{"formula": "Sn ad-cluster of 6 atoms on Si(111) with full H termination, one H to each top Si atom", "case": "minimum-energy configuration found, non-reacted with the surface", "xc": "HSE06+D3(BJ)//r²SCAN+rVV10", "remark": "the same calculation in r2SCAN+rVV10 missed its lab check; the intact adatom is only metastable", "−E_form per atom of the adsorbed cluster, relative to isolated adatoms (positive = stable) [eV]": 1.85}
{"formula": "baddeleyite-type hafnium oxide", "case": "Lu-S pair (Lu_Hf–S_O), lowest-energy configuration for each charge state", "xc": "r2SCAN", "remark": "not checked against measurements", "charge-state transition level (3+/+) referenced to the VBM [eV]": 0.93, "pressure coefficient of ε(+3/+1) − E_V [meV/GPa]": 17, "d[E_C − ε(+3/+1)]/dP [meV/GPa]": -11}
{"formula": "4H-silicon carbide", "case": "substitutional S impurity at the Si site (S_Si), 4H polytype, charge -1, spin 1/2, on the quasi-cubic site of Si, about Cs symmetry, nucleus: C with 4 Si at 1.88 to 1.89 Å, 2.96 Å from the atom with the most spin, mean of 2 alike", "xc": "r²SCAN on HSE06 geometries", "spin density integrated over the atom's Voronoi cell [electrons]": 0.011}
{"formula": "polar orthorhombic (Pca21) ZrO2 with Sc on 12.5% of the cation sites and compensating vacancies on 3.12% of the O sites", "case": "(111) film at 0% biaxial strain, one quasi-random Zr28Sc4O62 cell, uniform polarization reversal with the polar and spacer layers swapping roles", "xc": "r²SCAN+rVV10", "remark": "not checked against measurements; the polar phase is strongly distorted", "polarization switching barrier [meV per formula unit]": 29.2, "relative energy of the reversed state (initial state = 0, dopants not redistributed) [meV per formula unit]": 27.7, "spontaneous polarization P_s (half the switched charge along c) [μC/cm²]": 38.3, "spontaneous polarization P_s perpendicular to the film plane [μC/cm²]": 22.3}
{"formula": "a shorted capacitor of polar (Pca21) ZrO2 (001) on Ti-ended TiN(111) and under Mo(110)", "case": "8 cation planes thick, rock-salt TiN and bcc Mo strained to fit the film, abrupt single-domain model, polarization counted from cubic fluorite, at the top electrode", "xc": "spin-polarized r²SCAN+rVV10 on geometries relaxed without spin", "remark": "the same calculation in r2SCAN+rVV10 missed its lab check; a band edge is near the Fermi level in r2SCAN+rVV10, so carriers may spill into the film; electrons in the film probably pin an interface's barrier; includes any change in the interface's bonding", "ΔΦ_B for electrons (P away from electrode − P toward electrode) [eV]": -0.18}
{"formula": "adsorbate-free Ni (111) facet", "case": "surface Ni atom (bonded to H and 9 Ni; level with the adsorbate-free surface's top heavy atom; one of 2 alike) beside the adsorbed product of the step N2H4 → NHNH2* + H* (N2H4 dissociates at a bond to H), adsorption density 1.20 nm⁻²", "xc": "r²SCAN ΔSCF on r²SCAN+rVV10 geometries", "remark": "the product may have lower forms; about the mean of a spin-split line", "Ni 2p3/2 chemical shift referenced to the substrate's own Ni 2p3/2 line [eV]": -0.19, "initial-state term of ΔE_B(Ni 2p3/2) relative to the substrate line [eV]": -0.38, "final-state term of ΔE_B(Ni 2p3/2) relative to the substrate peak [eV]": 0.19}
{"formula": "aqueous-phase hydrolysis of the Al-N linkage by water in the AlCl2(H2O)-NHAl(OH)2(H2O) cluster representing AlN", "case": "hydrolysis in pure water, 3 additional explicit water molecules", "xc": "LC-ωPBE-D3(BJ)/SMD//B3LYP-D4", "remark": "this method missed its lab check; includes the metal's uptake of water; the metal may hold too few waters; forms with a further bridge, which can be much lower, were left out", "reactant-complex free energy at 25 °C, referenced to the free reactants [kJ/mol]": -19.8, "relative free energy of the transition state with respect to the separated reactants, Al-N scission and H transfer at 25 °C [kJ/mol]": 46.3, "Gibbs energy ΔG of the post-reactive complex relative to the reactants at infinite separation (25 °C) [kJ/mol]": -63.6}
{"formula": "amorphous indium gallium zinc oxide with an atomic ratio of In:Ga:Zn = 1:4:1", "case": "Ga atom (neighbours O at 1.81, 1.85, 1.90 and 2.02 Å; nearest metal Ga at 3.15 Å; 1.64 Å from the defect) at an O vacancy (charge +2; the missing O was bonded to 3 Ga; nearest metals Ga at 1.6 Å, Ga at 2.3 Å, Ga at 3.0 Å, Ga at 3.2 Å and Ga at 3.3 Å)", "xc": "r2SCAN", "remark": "such values missed their lab check; a learned potential made the glass; includes a lasting rearrangement of the glass", "quadrupole interaction constant C_Q of the ⁷¹Ga nucleus [MHz]": 25.3, "η_Q": 0.19}